DFT results

We ran DFT-LDA on NbW3S8 in Pmm2 and found that its density of states within about 0.4 eV of the Fermi level is 0.228 states/eV per atom.